Calculated properties

bare GaN(10$\bar{1}$0) surface, recoil ejection of N from the surface, kick along the outward normal to the N atom, which has 3 N-Ga bonds to the surface and is outermost, 0.99 nm² cell at 0 K, one trajectory after a recoil of 8.135 eV | r²SCAN molecular dynamics | force on N at 5.2 fs (positive back toward the surface) 4.02 eV/Å | force on N at 11.2 fs (positive back toward the surface) 5.65 eV/Å | force on N at 17.76 fs (positive back toward the surface) 1.68 eV/Å | force on N at 27.1 fs (positive back toward the surface) 1.28 eV/Å | force on N at 37.62 fs (positive back toward the surface) 0.99 eV/Å | force on N at 51.27 fs (positive back toward the surface) 0.74 eV/Å